{"formula": "La2Rh2Pd", "sg": "P4/mbm", "case": "(101) surface plane, d_slab = 3.4 Å", "xc": "DFT-HSE06", "remark": "doubtful: it includes the strain energy of another functional's geometry", "surface formation energy [J/m^2]": 0.91}